DFT results

| Formula | System | Theory | Remark | Result |
|---|---|---|---|---|
| transition state of oxygen in-diffusion at the (111) surface of aluminum | between the most favorable on-surface site and the most favorable site in the first 2.15 Å below the surface, 2.0 O atoms/nm² | rev-vdW-DF2 | - | perpendicular height of oxygen measured from the outermost atoms of the clean surface -1.03 Å; distance from the oxygen atom to its nearest aluminum neighbor 1.84 Å; Bader net atomic charge Q(O) -1.87 e |
| surface reaction CH$_2$CO_ads → CHCO_ads + H_ads on single-crystal Pt(111) | - | harmonic transition-state theory on rev-vdW-DF2 | this method missed its lab check on barriers | 200 °C forward rate constant, log10(k/s⁻¹) 6.5; 300 °C forward rate constant, log10(k/s⁻¹) 7.6; 400 °C forward rate constant, log10(k/s⁻¹) 8.4; lg(k$_{rev}$/s⁻¹) at 300 °C, site-normalised, unit coverages 6.0; log10 γ at 300 °C, γ = reaction probability per gas-surface collision 0.0 |
| the gas-phase dissociative ionization e⁻ + Sn(OtBu) → Sn + OtBu⁺ (rearranged) + 2 e⁻ | - | ωB97M-V//ωB97X-D3(BJ) | not checked against measurements; an atom's spin-orbit lowering may be too small | thermochemical threshold E$_{th}$(0 K) 9.03 eV |
| gas-phase reaction AlCl2(acac) → AlCl(acac) + Cl | acac: acetylacetonato | PBE0-D3(BJ) | - | interatomic distance from aluminum to the chlorine atom of the leaving ligand in the reactant 2.100 Å; total Wiberg-Mayer bond order to the leaving ligand 0.88; reciprocal of the compliance constant of the bond that breaks 244 N/m; QTAIM charge of the leaving ligand in the reactant -0.83 e; electronic dissociation energy with fragments kept at their geometries in the reactant 524 kJ/mol |